DFT results

formula & space group & case & functional & remark & result & measured \\
\hline
Si$_{2}$N$_{2}$O & Cmc2$_{1}$ & neutral V$_{Si}$, 30 atoms/cell & r²SCAN & - & total spin magnetic moment of the cell 4 μ_B; maximum local spin moment 0.644 μ_B & - \\
NiAs-type NiBi(10-10) surface & P6$_{3}$/mmc & film thickness 14.2 Å & PBEsol & doubtful: the k-mesh, or the interpolation on it, may be too coarse & near-Fermi-level density of states (DOS, window half-width ≈ 0.2 eV) 0.732 states/eV per atom & - \\
Rb$_{2}$Sc$_{2}$Bi$_{2}$S & I4/mmm & Sb$_{Bi}$, 1/10 substitution & PBE & - & near-Fermi-level density of states (DOS, window half-width ≈ 0.4 eV) 0.285 states/eV per atom & - \\
Ni2GaAs & Pmn21 & - & MACE-MPA-0 (machine-learned potential) & - & E$_{f}$ -0.31 eV per atom & - \\
α-LiAlO2 & R-3m & (11-20) surface, 8.4 Å film & PBE0@PBE & - & E$_{vac}$ − E$_{VBM}$ 7.55 eV & - \\
SnGeSi$_{2}$O$_{8}$ & Pm & - & rigid-ion Morse (force field) & - & highest phonon frequency at q = 0 for the cell used in the calculation 968.7 cm-1; SnSiO$_{4}$–GeSiO$_{4}$ mixing energy (Pmn21 endmembers as reference) 14.85 meV per atom & - \\
hexagonal La$_{2}$O$_{3}$ & P-3m1 & neutral V$_{La}$, +1% biaxial strain in the (0001) plane, 30-atom supercell & PBE & - & calculated widest DOS gap near the Fermi level E$_{F}$ 3.944 eV; calculated energy gap between occupied and unoccupied states 0.000 eV & undoped La2O3 (P-3m1): band gap 5.5 eV \\
Rh2As & Fm-3m & P substituting for As, 1 in 8 & r2SCAN+rVV10 & - & near-Fermi-level density of states (DOS, window half-width ≈ 0.4 eV) 0.365 states/eV per atom & - \\